- hydroxylated alpha-Al2O3 (0001) carrying 15.3 × 10¹⁴ bridging OH/cm², band of the bend of OH bonded to two Al (the highest in wavenumber of 4 such; one mode per cell) at the reacting site after the step O-H* + MoCl5 → O-MoCl4* + HCl, cell area 1.4 nm²: GGA-PBEsol (remark: not checked against measurements; the product may have lower forms) infrared intensity (per cell, field normal to the surface) 1.0 km/mol
- non-crystalline Ga-Zn oxide of metal composition Ga:Zn = 5:1, O atom (bonded to 2 Ga and 1 Zn; 2.79 Å from the defect) at an O vacancy (charge 0; the missing O was bonded to 3 Ga; nearest metals Ga at 1.3 Å, Ga at 1.4 Å, Ga at 3.0 Å, Ga at 3.2 Å and Ga at 3.5 Å): r²SCAN (remark: such values missed their lab check; a learned potential made the glass; includes a lasting rearrangement of the glass) quadrupole coupling C_Q of ¹⁷O -5.64 MHz, field-gradient asymmetry η 0.52
- monoclinic hafnium oxide (space group P21/c, no. 14), interstitial W atom, spin-polarized, total moment 0 μB at charge state +2 and 1 μB at charge state +1: DD-r2SCAN (remark: a lower electronic state was found; such values missed their lab check) relaxation energy (charge +2, from the geometry of charge +1) 1.27 eV, Huang Rhys factor (charge +2, from the geometry of charge +1) 49, effective phonon energy (charge +2, along the +2/+1 configuration coordinate) 22 meV, relaxation energy (charge +1, from the geometry of charge +2) 1.49 eV, Huang Rhys factor (charge +1, from the geometry of charge +2) 69, effective phonon energy (charge +1, along the +2/+1 configuration coordinate) 18 meV
- boron arsenide (space group F-43m, no. 216), under uniaxial tension along [211], all other stress components relaxed: r²SCAN (remark: not checked against measurements) engineering tensile strain at the peak stress 16.2 %
- the aqueous cleavage of the Hf-O bond of Hf(OSiH3)2(OH)-OSiH3 (a cluster model of a silicate of Hf) by H2O2 (keeping its O-O bond), 3 further explicit waters, etchant at 1 mol/L, a path on which the metal first binds the new group: ωB97M-V/C-PCM//B3LYP-D4 (remark: this method missed its lab check; the metal has fewer neighbors than in many solids, so may react far more easily than its film; the metal may hold too few waters; ωB97M-V's barriers on metals are below measured ones; forms with a further bridge, which can be much lower, were left out) Gibbs energy barrier at 25 °C (largest rise from the reactants or any minimum reached first) 68.3 kJ/mol, log10 of the Eyring rate per bond in s⁻¹ (25 °C, 1 mol/L of etchant) 0.8
- Hf0.5Zr0.5O2 (polar orthorhombic, No. 29) doped with Zn and W on 6.25% and 6.25% of the cation sites respectively, unstressed, one Hf14Zr14Zn2W2O64 SQS, uniform polarization inversion, SA-type oxygen displacement across the cation planes, Pbcm structure on the path: HSE06 on r2SCAN+rVV10 geometries calculated band gap (at the transition state) 3.8 eV
- Mg-substituted Si3Ge (P-4m2, 2.08% of Si atoms replaced, dopant density 7.5×10²⁰ cm⁻³), ordered-alloy crystal, periodically repeated neutral dopant, C2v site next to 2 Si and 2 Ge, fixed undoped r2SCAN cell, no spin–orbit coupling: LAK on r2SCAN geometries (remark: not checked against measurements; its carriers are neither clearly free nor bound; the valence band edge is ill-defined) calculated mean energy of the minority-spin impurity band in the gap (above the valence band edge) 0.21 eV, calculated bottom of the minority-spin impurity band in the gap (above the valence band edge) 0.03 eV, calculated top of the minority-spin impurity band in the gap (above the valence band edge) 0.51 eV, filling of the minority-spin impurity band in the gap 15 %, share on Mg of the minority-spin impurity band in the gap 5 %, share on Mg's neighbors of the minority-spin impurity band in the gap 37 %
- polar Pca2_1 Hf0.5Zr0.5O2(001) slab between the (110) faces of two molybdenum electrodes shorted together, 8 cation planes thick, ordered alloy, bcc Mo strained to fit the film, abrupt single-domain model, polarization counted from cubic fluorite, with Sc in place of all the outermost cations and 1/2 O removed for each outermost cation at its top interface, polarized away from the top interface, at the interface that the polarization points away from: r2SCAN+rVV10 (remark: not checked against measurements) areal density of contacts from the film's O to the electrode's Mo 11.4 per nm², shortest length of contacts from the film's O to the electrode's Mo 2.06 Å, mean length of contacts from the film's O to the electrode's Mo 2.14 Å, areal density of contacts from the film's Sc to the electrode's Mo 20.2 per nm², shortest length of contacts from the film's Sc to the electrode's Mo 3.07 Å, mean length of contacts from the film's Sc to the electrode's Mo 3.51 Å
- pristine α-quartz SiO2(0001) reconstructed to close the surface with siloxane bridges, reaction N2H4 → NHNH2* + H* (dissociative adsorption), 1.44 nm² supercell: r2SCAN+rVV10 zero-point correction to the adsorption energy before reaction 0.10 eV
- ferroelectric lithium niobate (space group R3c, no. 161), interstitial Pd atom: r2SCAN with HSE06 band edges (remark: a lower state may be missing; less sure for a partly filled d or f shell; the host's gap is unsure; the guest may have taken a host atom's site) transition level above valence band (+2/0) 3.41 eV, transition level below conduction band (+2/0) 1.62 eV
- cubic diamond (carbon), substitutional Pt, charge +1, spin 1/2, about C3v symmetry, nucleus: C with 4 C at 1.52 to 1.55 Å, 2.26 Å from the atom with the most spin, mean of 3 alike: HSE06 isotropic ¹³C hyperfine coupling a 34.0 MHz, axial ¹³C hyperfine coupling b (A∥ = a + 2b) 3.77 MHz, net spin on the atom (in its Voronoi cell) 0.031 electrons, net s spin on the atom (in its PAW sphere) 0.005 electrons, net p spin on the atom (in its PAW sphere) 0.018 electrons
- beta-Ga2O3 (space group C2/m), Nb on Ga's site, octahedral Ga site, charge +2: HSE06 (partly with r2SCAN force constants) + T-matrix (remark: not checked against measurements; the defect's scattering is probably a little low; a charged defect's resonance can depend on the cell's size) lowest resonant phonon-scattering frequency (sharp or broad, from the scattering phase shifts) 2.7 THz
- bixbyite indium oxide (space group Ia-3, no. 206), Zn replacing In adjacent to N replacing O, charge +3, spin 1/2, on the In site with 6 O at a mean 2.19 Å, about C1 symmetry, nucleus: Zn with 1 N at 1.93 Å and 3 O at 1.93 to 1.95 Å, part of the defect, 1.93 Å from the atom with the most spin: HSE06 quadrupole coupling eQVzz/h of ⁶⁷Zn 28.4 MHz, field-gradient asymmetry η 0.58, net spin on the atom (in its Voronoi cell) 0.027 electrons, net s spin on the atom (in its PAW sphere) 0.004 electrons, net p spin on the atom (in its PAW sphere) 0.014 electrons, net d spin on the atom (in its PAW sphere) 0.014 electrons
- pristine Ta(110), C atom (in C2H4; bonded to 2 H and C, and to 2 Ta of the surface; one of 2 alike) of the adsorbed product of the step Et* → CH2=CH2* + H* (earlier: Et is adsorbed alone), areal coverage of 0.81 per square nanometer: PBEsol ΔSCF on r2SCAN+rVV10 geometries (remark: the product may have lower forms) core-level C 1s binding energy (from the Fermi level, calibrated to one measured line) 284.23 eV
- c-boron nitride, Mg replacing B, charge 0, spin 1/2, about C3v symmetry, nucleus: N with 4 B at 1.56 to 1.57 Å, 2.34 Å from the atom with the most spin, mean of 3 alike: PBEsol on HSE06 geometries isotropic ¹⁴N hyperfine coupling a 2.99 MHz, axial ¹⁴N hyperfine coupling b (A∥ = a + 2b) 3.15 MHz, quadrupole coupling eQVzz/h of ¹⁴N 0.33 MHz, net spin on the atom (in its Voronoi cell) 0.050 electrons
- WN (space group Pm-3m), dissolved K, rich limits set by the pure elements or spontaneous vacancies, ignoring other compounds: RPBE on r2SCAN geometries (remark: not checked against measurements) equilibrium activation energy of diffusion as an interstitial, from its most stable site (W-rich) 3.70 eV, equilibrium activation energy of diffusion as an interstitial, from its most stable site (N-rich) 3.70 eV
- c-silicon, interstitial Cr atom adjacent to substitutional Ga, spin-polarized, total moment 4 μB at charge state +1 and 5 μB at charge state 0: r²SCAN (remark: such barriers missed their lab check, and real ones can be far lower) Marcus capture barrier (electron capture at charge +1) 1.78 eV, Marcus capture barrier (hole capture at charge 0) 0.02 eV
- wurtzite GaN co-doped with Be (4.17% of cation sites) and Hf (4.17% of cation sites), fully relaxed Ga44Be2Hf2N48 supercell, one special quasi-random structure: r2SCAN+rVV10 (remark: the same calculation in HSE06 missed its lab check) calculated band gap (counting any defect levels) 2.4 eV
- interstitial Sr in amorphous AlN, charge q = +2, E_F − E_VBM = E_g/2, mean of the per-cell minimum-energy sites: DD-PBE0 on r2SCAN geometries (remark: not checked against measurements; a learned potential made the glass; the glass settled further in some cells) solution energy (against a free Sr atom) -1.72 eV
- AlH(N(CH3)2)2 on Al-terminated Ni2Al3(10-11): rev-vdW-DF2 (remark: this method missed its lab check) adsorption energy (negative if bound) -3.22 eV, formation energy (against Al(s), CH4(g), NH3(g) and H2(g)) 0.43 eV
- bare WC(0001), ending in W, recoil ejection of W from the surface, topmost W, bonded to 3 C atoms of the slab, initial velocity along the outward normal, 0.88 nm² supercell, T = 0 K: r²SCAN (remark: not checked against measurements; the free atom's calculated spin isn't the real one's) frozen-atom removal energy (to take neutral W far away with every atom frozen) 12.35 eV
- hydrogenated amorphous silicon carbide (SiC:H) with 42% H (modelled as Si40C44H60), reaction Si-CH3 + CH3OH → Si-OCH3 + CH4 of one molecule with one Si-CH3 bond, at one 1.86 Å bond picked as typical, with the attacked Si bonded to 4 C, and the leaving C to 3 H and 1 Si at angles of 107°, 113° and 114° to the bond, at the transition state: r2SCAN+rVV10 (remark: the glass is a bond-switching model) Bader charge of the attacked Si 2.66 e, Bader charge of the leaving C -0.51 e, Bader charge of the molecule's O -1.28 e, Bader charge of the transferred H 0.52 e
- bare Ru(0001) surface, band of the Ru-F stretch of F bonded to Ru and W (mixed with the skeletal bend at W bonded to five F and three Ru; one mode per cell) at the reacting site before the step WF5* → WF4* + F* (earlier: WF6 dissociates at its bond to F), cell area 1.0 nm²: r2SCAN+rVV10 (remark: not checked against measurements) infrared intensity (per cell, field normal to the surface) 14 km/mol
- BP (F-43m) with O on 3.12% of the P sites (1.3×10²¹ cm⁻³), periodic array of neutral dopants, at the undoped r2SCAN lattice, site symmetry 3m: r²SCAN (remark: not checked against measurements) mean linear lattice strain if the cell were freed -0.284 %, linear lattice strain per dopant density -2.12 Å³, calculated change in the band gap from the dopants' lattice strain alone -0.012 eV